DFT results

Hf substituting for Ga at the Au(001)/β-Ga2O3(100) interface (2.83·10¹⁴ at./cm²) was studied in HSE06 hybrid DFT (remark: a lone dopant may differ; an idealized interface; the same calculation in r2SCAN failed its lab check on Si and Ge), where its electron Schottky barrier height equals 0.15 eV and its Schottky barrier height for holes equals 4.03 eV.

Within r2SCAN meta-GGA, amorphous SiO2/largely crystalline HfO2 with a layer of Tb oxide (remark: a learned potential made the glass) is found to have a Vt shift of -0.387 V, a thickness increase of 2.628 angstrom and a (E − E_crystalline oxide) per cation of -0.078 eV.

Mo(100) deposited on ZrSiS(001) was studied in r2SCAN+rVV10, where its work of separation (WoS) equals 2.41 J m-2, its shortest interatomic distance across the interface equals 2.34 angstrom and its Φ(Mo) − Φ(ZrSiS) equals -0.91 eV.

Within r2SCAN+rVV10, TiB2(0001) deposited on MgSc2S4(100) is found to have a shortest interatomic distance across the interface of 2.36 angstrom.

HfS2(0001) on SrSb2O6(11-20) was studied in r2SCAN+rVV10 with HSE06 band edges, where its valence band offset ΔEv (positive if lower in SrSb2O6) equals 2.00 eV and its conduction band offset ΔEc (positive if lower in SrSb2O6) equals -1.01 eV.

Within r2SCAN meta-GGA, crystalline Ni3Ta on amorphous HfO2 (remark: a learned potential made the glass; this method failed its lab check) is found to have a gate electrode EWF of 4.128 eV.

Pm-3m SrZrO3(100) on Cmcm Sr3Sn2O7(100) was studied in r2SCAN+rVV10 with HSE06 band edges, where its valence band offset ΔEv (positive if lower in Sr3Sn2O7) equals 0.54 eV and its conduction band offset ΔEc (positive if lower in Sr3Sn2O7) equals 1.26 eV.

cubic ZrO2(110) deposited on La2SiO5(10-1) was studied in r2SCAN+rVV10, where its work of separation (WoS) equals 1.93 J m-2, its shortest interatomic distance across the interface equals 2.03 angstrom and its interfacial dipole energy equals -0.29 eV.

Within r2SCAN+rVV10 with HSE06 band edges, the monoclinic MoO2(10-1)/SrTa2O6(100) interface (remark: this method failed a lab check: a barrier's change between two metals on one substrate) is found to have a φBn of 1.04 eV and a φBp of 3.76 eV.

Within HSE06 + SOC, a MgS/HgxMg1−xS (x = 0.1875) heterostructure on a (001) ZnSe substrate is found to have a conduction band offset ΔEc (positive if lower in MgS) of -0.844 eV, a valence band offset ΔEv (positive if lower in Hg0.1875Mg0.8125S) of -0.502 eV, a calculated Eg(MgS) of 4.539 eV and a calculated Eg(Hg0.1875Mg0.8125S) of 3.194 eV.

HfGa2 on 4H-SiC(000-1) was studied in r2SCAN with HSE06 band edges (remark: this method failed its lab check), where its φBn equals 1.54 eV and its φBp equals 1.60 eV.

AgInSe2(110) on AlInAs2(112) [zincblende (110)], fit 2 was studied in r2SCAN+rVV10 (remark: not checked against measurements), where its valence band offset ΔEv (positive if lower in AlInAs2) equals -0.24 eV and its conduction band offset ΔEc (positive if lower in AlInAs2) equals -1.03 eV.